Calculated properties

AlBN2 in P3m1 was studied in PET-MAD-S 1.6 (machine-learned potential), where its volume equals 8.2 Å³ per atom.
Within r²SCAN, a neutral Pt-on-Mn antisite (Pt_Mn) in MnPt2Cu5 in Pbam (32 atoms/cell) is found to have a density of states within about 0.4 eV of the Fermi level of 0.354 states/eV per atom, a spin polarisation near the Fermi level of -0.83 %, a net spin moment of the cell of 4.443 μB and a largest spin moment on one atom of 4.096 μB.
Within GGA-PBEsol, a neutral Pt vacancy defect (Vac_Pt) (11-fold site) in Pt5SnP in P4/mmm (28-atom host supercell, chemical potentials taken from the elemental phases) is found to have a defect formation energy of 0.67 eV.
IrGaAl4 in Fddd was studied in N12, where its density of states within about 0.4 eV of the Fermi level equals 0.312 states/eV per atom.
CoPt3Ni2 in Cmmm was studied in GAM, where its density of states within about 0.4 eV of the Fermi level equals 1.192 states/eV per atom, its spin polarisation near the Fermi level equals -64.59 % and its largest spin moment on one atom equals 2.092 μB.
A Bi-on-Sb substitution (Bi_Sb) (site 1 of 3) in ordered AlAs0.5Sb0.5 in Cm (substitution level 1/8) was studied in r²SCAN, where its substitution energy equals 0.55 eV.
Within optB88-vdW, a Ge-on-Sn substitution (Ge_Sn) in Mg3RuPd2Sn3 in P-62m (substitution level 1/9) (remark: doubtful: it includes the strain energy of another functional's geometry) is found to have a substitution energy of -0.04 eV.
Neutral interstitial O (O_i) in PdAu3 in Pmm2 (Au-rich case, periodic cell with 32 atoms) was studied in r²SCAN, where its defect formation energy equals 1.48 eV.
Within rVV10, a Ni-on-Ti substitution (Ni_Ti) in 1T-TiS2 (substitution level 1/9) is found to have a substitution energy of 3.93 eV.
Within r²SCAN, a Cd-on-Al substitution (Cd_Al) (site 2 of 3) in Y2MnPt3Al4 in C222 (substitution level 1/12) is found to have a substitution energy of 1.54 eV.
Within GGA-PBEsol, an Au-on-Ti substitution (Au_Ti) in L12 TiPd3 in Pm-3m (substitution level 1/8) (remark: doubtful) is found to have a density of states within about 0.4 eV of the Fermi level of 0.446 states/eV per atom.
Within optB88-vdW, an ultrathin sheet of GeSSe in Pmm2 (2 monolayers) (remark: doubtful) is found to have a work function of 4.48 eV.